Computed values

Nb<sub>2</sub>Fe<sub>3</sub>Co (space group P6<sub>3</sub>/mmc); DFT-r2SCAN; energy cost of the most favourable interchange of two atoms of different species: -0.03 eV
ZnAlSbTe (space group P3m1); r2SCAN+rVV10; net magnetic moment μ: 0.00 Bohr magnetons per atom